DFT results

crystal & space group & case & functional & remark & result \\
\hline
PtN2 & Pa-3 & +1.5% uniaxial strain along [001], other dimensions held & GGA-PBEsol & doubtful & hole mass (harmonic mean over directions) 0.252 m_e \\
Al2Cr & No. 191 & - & LDA (VWN) & - & computed band gap 0.00 eV \\